DFT results

At the the RPA on the rivals' mixture (on r2SCAN's orbitals) level, tetragonal Sr-Ni-Sn compound SrNi4Sn2 in I4/mcm shows an energy above the rivals' mixture by the RPA of -28 meV per atom.